Simulation summary

Ge₂H₄Ni₃O₉ (P31m) | r²SCAN+U+rVV10 (remark: the magnetic order is undecided) | largest atomic moment: 1.71 μB | magnetisation: 0.38 T | lead of parallel spins over the best other order: 0.0 meV per magnetic atom
Al₉Co₈Ti₁₃ (R3m) | r2SCAN (remark: the magnetic order is undecided) | largest atomic moment: 0.61 μB | magnetisation: 0.05 T | size of the spin polarisation at Fermi level: 2 %
terbium monobromide (R3̄m) | r²SCAN+D4 (remark: 4f moments left out) | largest atomic moment: 0.13 μB | magnetisation: 0.00 T | lead of parallel spins over the best other order: -13 meV per magnetic atom
tantalum diselenide (P6̄m2) | r²SCAN+D4 (remark: the magnetic order is undecided) | largest atomic moment: 0.41 μB | magnetisation: 0.14 T | size of the spin polarisation at Fermi level: 38 % | lead of parallel spins over the best other order: 1 meV per magnetic atom